IrCoAl₂(110) surface (P4/mmm, tetragonal), 6.2 Å thick / HSE06 (remark: doubtful: it includes the strain energy of another functional's geometry) / γ_surf: 2.13 J m⁻²
Al₂SeSTe (Cc, monoclinic) / HSE06 / E_onset (α = 10 μm⁻¹): 3.744 eV / reflectance R at λ = 589 nm: 17.39 % / refractive index n (λ = 589 nm): 2.431 / extinction coefficient κ (λ = 589 nm): 0.000 / refractive index n (λ = 193 nm): 2.566 / extinction coefficient κ (λ = 193 nm): 2.007
Sn₄PtS₉Se (Cm, monoclinic) / rev-vdW-DF2 / ΔEf: -0.46 eV/atom
HfZrSe3Te (P-3m1), neutral Hf vacancy, 36-atom cell / HSE06+D3(BJ) / N(E) within ~0.4 eV of EF: 0.262 states/eV per atom
MgPb₃Sn₂Te₆ (P1̄, triclinic), Bi on the Te site (next to 3 Pb and 3 Sn), sublattice concentration 1/18 / optB86b-vdW (remark: doubtful: it includes the strain energy of another functional's geometry) / substitution energy E_sub: 1.23 eV
SrCoZnP (P4/nmm) / HSE06 / N(E) within ~0.4 eV of EF: 0.352 states/eV per atom / spin polarization near EF: 17.83 % / largest local spin magnetic moment μ_spin: 0.750 μ_B
Cd₂Zn₄S₃Se₃ (Pm, monoclinic), neutral S monovacancy (site 2 of 3), 24 atoms per supercell, pure elements as reference / r2SCAN / defect formation energy: 3.54 eV
In2Ga4Te5Se, sheet / HSEsol (remark: doubtful) / ionization potential: 5.58 eV
Mg₂Cd₂S₃Se (R3m, rhombohedral), Au on the Cd site (next to 1 S and 3 Se), sublattice concentration 1/8 / PBEsol (remark: doubtful: the moment doesn't fit the electron count, so bands are partly filled on this k-mesh) / net spin magnetization integrated over the cell: 0.556 μ_B / largest local spin magnetic moment μ_spin: 0.119 μ_B
β-gallium monosulfide (P6₃/mmc, hexagonal), Mo on the S site, sublattice concentration 1/16 / rVV10 / net spin magnetization integrated over the cell: 4 μ_B / largest local spin magnetic moment μ_spin: 2.863 μ_B
layered perovskite SRO214 (I4/mmm, tetragonal), Ca on the Ru site, sublattice concentration 1/5 / r2SCAN / cell length a: 3.908 Å / lattice constant c: 12.85 Å / mean distance between the dopant and its 6 nearest neighbours: 2.174 Å / atomic volume change ΔΩ/Ω0: 3.403 %
Bi (elemental bismuth) (P6₃/mmc, hexagonal), (101̄1) face, 7.7 Å thick / HSE06 / work function Φ: 4.36 eV [measured: Bi (rhombohedral, R-3m): work function 4.34 eV]